MgCs₂I₂Br₂ (space group I4/mmm) | HISS (remark: doubtful: it includes the strain energy of another functional's geometry) | energy relative to the composition-weighted average of Cs₂MgBr₄ and Cs₂MgI₄ in their I4/mmm forms -19.00 meV per atom